Formula, Space group, Method, Remark, Mean electron mass [m_e]
Cs2AuI, P4/mmm, DFT (r2SCAN), -, 0.46
MgBiS2I, C2/m, DFT (r2SCAN), -, 0.40
Zn6Se5S, "P31m, no. 157", optB86b-vdW+U, -, 0.13
SrCa4CdTe6, "C2/m, no. 12", TASK, -, 1.01
In3Ga3Se2STe3, "P1, no. 1", DFT (r2SCAN), -, 0.23
Ba3Br5Cl, "Amm2, no. 38", DFT (PBEsol), -, 0.55
BaCaH2O2At2, "Cm, no. 8", r²SCAN+D3(BJ), -, 0.28
Sr2Al3GaS4Se4, "Pm, no. 6", r²SCAN+D4, -, 0.69
Sn6S3Te2Se, "Cm, no. 8", hybrid DFT (HSE06), -, 0.13
CsYCdBr6, P312, DFT (r2SCAN), -, 0.72
Na2SnGeTe4, Fmm2, DFT (PBEsol), doubtful: the gap is so narrow that the bands may be inverted, 0.24
Ag2CdTiTe4, I-42m, revTPSS, doubtful, 0.85
K2PbHgCl6, "R3, no. 146", hybrid DFT (HSE06), -, 0.46
MgZnCdHgSe4, "I-4, no. 82", DFT (PBEsol), -, 0.07
Ga2AlIn2As5, "R3m, no. 160", HISS, -, 0.07
Fr2HfF6, P-3m1, DFT (r2SCAN), -, 0.44